Computed values

Within GGA-PBEsol, monoclinic CmS2 [P2_1/m, #11] (+1.6% uniaxial strain along [001]) is found to have an average volume per atom of 19.7 Å^3/atom.